First-principles data

With DFT (PBEsol), we obtain for the band of the rock of CH3 bonded to C (mixed with the rock of CH3 bonded to N; the lower in wavenumber of 2 such; one mode per cell) at the reacting site after the step O-H* + (O)2Hf(NEtMe)2* → (O)3Hf(NEtMe)* + HNEtMe (earlier: Hf(NEtMe)4 binds at O-H and loses NEtMe as HNEtMe, then the grafted group loses NEtMe as HNEtMe to another O-H) on amorphous SiO2 with 4.1 OH per nm² (1.5 nm² cell) (remark: such values missed their lab check in r2SCAN+rVV10; one small patch, and a learned potential made the glass; the product may have lower forms) a harmonic wavenumber of 1056 cm-1. With rev-vdW-DF2, we obtain for the band of the antisymmetric Si-C stretch of CH3 bonded to Si (mixed with the rock of CH3 bonded to Si; the lower in wavenumber of 2 such; one mode per cell) at the reacting site after the step SiMe3Cl → SiMe3* + Cl* on bare Si(100), with buckled dimers (p(2×2)) (1.2 nm² cell) (remark: the product may have lower forms) a harmonic wavenumber of 675 cm-1. With PBEsol at r2SCAN's lattice, we obtain for the hydrogen–nitrogen complex (H_{i}–N_{P}) in zinc-blende indium(III) phosphide [F-43m] (charge 0, C3v symmetry, local vibrational mode: the 3rd highest of 4, 2-fold degenerate) a harmonic wavenumber (64-site cell, one k-point) of 418 cm-1. With DFT (PBEsol), we obtain for the band of the antisymmetric deformation of CH3 bonded to Pt (6 modes per cell) at the reacting site after the step Pt(MeCp)Me3 → C9H15Pt* + H* (Pt(MeCp)Me3 dissociates at a C-H bond of the ring's methyl) on bare ruthenium (0001) substrate (cell covering 1.0 square nanometres) (remark: such values missed their lab check in r2SCAN+rVV10; the product may have lower forms) a harmonic wavenumber (intensity-weighted mean) of 1377 cm-1.